Within r²SCAN, Ga6AlBN4As4 in P1, No. 1 ((001)-plane biaxial strain: +3%) is found to have a calculated band gap of 0.00 eV.